DFT results

When Be2P (Fm-3m) is calculated with r²SCAN, the total magnetic moment per atom is 0.00 μB/atom. We ran r2SCAN+rVV10 on Bi2Zn2Mn3In4Te8 (P-3m1, trigonal) and found that its total magnetic moment per atom is 0.00 μB/atom.